{"compound": "RhAsS(100) surface", "space_group": "#29", "system": "outermost layer AsS, subsurface 2 Rh, from the bulk band edges", "method": "hybrid DFT (HSE06)", "E_vac − E_CBM [eV]": 4.1}
{"compound": "Ba3In(BO3)3(31-42) surface", "space_group": "#148", "system": "outermost layer Ba (out of Ba3B3O3), subsurface O, a half-occupied layer of O, a half-occupied layer of O, Ba2B3O3 (out of Ba3B3O3) and 3 O, from the bulk band edges", "method": "DFT (r2SCAN)", "E_vac − E_CBM [eV]": 0.9}
{"compound": "Cs2KTiF6", "space_group": "Immm", "system": "(101) surface, ending in half a plane of K over Cs, from the bulk band edges", "method": "r2SCAN+U", "remark": "The ionisation energy lies outside the usual range, so it may be wrong", "E_vac − E_CBM [eV]": -0.3}
{"compound": "Sr3CoNb2O9", "space_group": "C2/m", "system": "(201) surface, ending in SrO (out of Sr3O3) over CoNb2O6, from the bulk band edges", "method": "r2SCAN+U", "E_vac − E_CBM [eV]": 1.5}